According to r2SCAN meta-GGA, double perovskite WMgLaNaO6 [C2/m] has an average net Bader charge per Na atom of 0.90 e, an average net Bader charge per La atom of 2.17 e, an average net Bader charge per Mg atom of 1.77 e, an average net Bader charge per W atom of 3.12 e and an average net Bader charge per O atom of -1.33 e. At the r²SCAN+U level, Na3Fe2(PO4)3 [C2/c] shows an average net Bader charge per Na atom of 0.90 e, an average net Bader charge per Fe atom of 2.07 e, an average net Bader charge per P atom of 3.89 e and an average net Bader charge per O atom of -1.54 e.